## an extra P atom in amorphous Ti42Si8N50, relaxed from the largest voids, mean over sites
r2SCAN results
remark: a learned potential made the glass
Bader charge of P (at the easiest hop's saddle): -0.67 e
Bader volume of P (at the easiest hop's saddle): 20.6 Å³
magnetic moment of P (at the easiest hop's saddle): 0 μB
distance from P to its nearest atom (at the easiest hop's saddle): 2.04 Å

## titanium monosilicide in No. 62, phosphorus at an interstitial site, a further low-energy site, P surrounded by 4 Ti and 2 Si, offset 1.85 Å from the closest undisplaced Ti position
r2SCAN results
Bader charge of P: -1.87 e
Bader volume of P: 17.5 Å³